First-principles data

1. FeMoPBi in Pm, no. 6, using the FeMoPSb cell parameters: PBE D(E) averaged from about 0.2 eV below to about 0.2 eV above EF 0.703 states/eV per atom, spin polarisation near the Fermi level -16.56 %, maximum atom-resolved spin moment 0.648 μB
2. LiCu7O4 in C2/m, no. 12: PBEsol calculated band-gap energy 0.92 eV